DFT results

crystal & space group & system & functional & remark & result \\
\hline
amorphous SiBCN with 8% H (modelled as Si28B24N54C8H10) & - & one N2 molecule, at one cell's lowest site, centred 3 Å from the nearest atom of the undisturbed glass, closest contact N to H 2.62 Å & PBE0-D3(BJ) on r2SCAN+rVV10 geometries & not checked against measurements; the glass is a bond-switching model; for the intact gas, which may also react with the glass & E(host + dissolved gas) − E(host) − E(free gas) -0.33 eV \\
gaseous BF3 & - & 10 Pa partial pressure, N2 buffer gas at 100 Pa & unimolecular rate theory on ωB97M-V//PBE0-D3(BJ) & this method missed its lab check on main-group rates & log k upper limit (base 10, k in s⁻¹) for total one-step unimolecular decomposition at 100 °C -85.4; log k upper limit (base 10, k in s⁻¹) for total one-step unimolecular decomposition at 200 °C -64.6; log k upper limit (base 10, k in s⁻¹) for total one-step unimolecular decomposition at 300 °C -51.0; log k upper limit (base 10, k in s⁻¹) for total one-step unimolecular decomposition at 400 °C -41.6 \\
Ti3O & #163 & DFT-r2SCAN optimised crystal structure & LAK & - & specific Sharvin conductance, (0001) plane 0.272 ×10¹⁵ S/m²; specific Sharvin conductance, (10-10) plane 0.163 ×10¹⁵ S/m²; specific Sharvin conductance, (11-20) plane 0.167 ×10¹⁵ S/m²; specific Sharvin conductance, (10-11) plane 0.196 ×10¹⁵ S/m² \\
an O vacancy holding one H in amorphous InGaZnO4 (cooled at 3 K/ps) & - & Fermi level at the conduction band minimum, against ½O2 and ½H2 & HISS & a learned potential made the glass; not checked against measurements & site-to-site standard deviation of the formation energy in charge state +1 0.44 eV \\
gallium nitride & - & Sn–vacancy complex (Sn_{Ga}–V_{Ga}), spin magnetic moments of 3 and 2 μB in charge states +1 and 0, respectively & HISS & the spin is unsure; this method missed its lab check & (+/0) charge transition level above the VBM 1.34 eV; donor ionization energy (+/0) 2.72 eV \\
splitting of Si(OH)3-OH at its Si-O bond by NH2O⁻ dissolved in water & - & with 3 extra explicit water molecules and 1 M etchant, via an associative route & r2SCAN-D4/SMD//B3LYP-D4 & this method missed its lab check; the change with temperature is unreliable & log10 of the pseudo-first-order Eyring rate constant per bond in s⁻¹ at 80 °C and 1 mol/L etchant 1.9 \\
wet-chemical oxidation of the Si-H bond in a Si(SiH3)F2-H cluster representing silicon by aqueous HO2⁻ & - & stepwise oxidative pathway, 1 M etchant, 3 added explicit waters & ωB97M-V/SMD//B3LYP-D4 & this method missed its lab check; the change with temperature is unreliable; probably too high, as this functional overestimates saddles with a long O-O bond & ΔG‡ at 80 °C (maximum rise in G from the reactants or any prior minimum) 74.0 kJ/mol; log10 of the pseudo-first-order Eyring rate constant per bond in s⁻¹ at 80 °C and 1 mol/L etchant 1.9 \\
silicon & - & C–H complex (C_{Si}–H_{i}), charge 0, spin 1/2, about C3v symmetry, nucleus: Si with 4 Si at 2.34 to 2.36 Å, 3.55 Å from the atom with the most spin, mean of 3 alike & DD-PBE0 on HSE06 geometries & the isotropic part lacks core polarization & ²⁹Si a_iso -32.8 MHz; axial spin-dipolar term b of the ²⁹Si A-tensor (A∥ = a_iso + 2b) -2.95 MHz \\
In-Ga-Zn oxide (amorphous, 2:1:1 metal atomic ratio) & - & O atom (bonded to 2 Ga and 1 Zn at 1.83 to 2.03 Å), quenched structure 7, no defects & HSE06 on r2SCAN geometries & such values missed their lab check; a learned potential made the glass & C_Q(¹⁷O) -4.30 MHz \\
In-Ga-Zn oxide (amorphous, 1:1:2 metal atomic ratio) & - & O atom (neighbours Ga at 1.83 Å (which has 4 O), Ga at 1.84 Å (4 O), In at 2.32 Å (5 O); 2.65 Å from the defect) at interstitial H (charge -1; as H on metal; nearest metals Zn at 1.7 Å, In at 1.9 Å, Zn at 3.2 Å, Ga at 3.3 Å and Ga at 3.3 Å) & r2SCAN & not checked against measurements; a learned potential made the glass; usually not the lowest form at this charge; without the cell's charged background, about 0.2 eV higher per unit of positive charge; with the core hole its sign may differ & initial-state O 1s core-level shift (CLS) from the mean O binding energy in the defect-free film 0.04 eV; O 1s binding energy shift without final-state effects, relative to the same atom in the absence of the defect -0.42 eV \\
aluminum nitride & - & Sc–H complex (Sc_{Al}–H_{i}), charge -1, Cs symmetry, local vibrational mode: the 3rd highest of 3 & r2SCAN & - & proportion of the vibrational mode's kinetic energy localised on the hydrogen of the defect 0.94; inclination to the c axis of the motion of the hydrogen atom in the defect 8 ° \\
wurtzite ZnO:In with 12.5% cation-site substitution and 6.25% of cation sites vacant for charge compensation & - & σ = 0, single SQS configuration, Zn39In6O48 & r2SCAN+rVV10 & - & theoretical density 5.786 g cm⁻³; effective polar phonon frequency perpendicular to the c axis 381 cm-1; effective polar optical phonon frequency parallel to the c axis 326 cm-1 \\
ZrO2 in the polar orthorhombic Pca2_1 structure with La replacing 6.25% and Ti replacing 3.12% of the cations, charge-balanced by vacancies on 1.56% of the O sites & - & σ = 0, single SQS configuration, Zr29La2TiO63 & LDA & not checked against measurements & unit-cell parameter a 5.226 Å; b lattice parameter 5.037 Å; c lattice parameter 5.067 Å \\
gaseous BiBr & - & - & ωB97M-V//PBE0-D3(BJ) & spin-orbit coupling is treated only roughly & ground-state spin multiplicity 3 \\
cyclo[CCH(O)CHCHCH]_ads → cyclo[CCCH(O)CHCH]_ads + H_ads at the ruthenium (10-15) surface & - & - & RPBE//rev-vdW-DF2 & - & transition-state energy relative to the adsorbed reactant 0.49 eV \\
elementary step CH2CHCH2* + * → CH2CCH2* + H* on Mo(321) & - & - & RPBE//rev-vdW-DF2 & - & transition-state energy relative to the adsorbed reactant 1.26 eV \\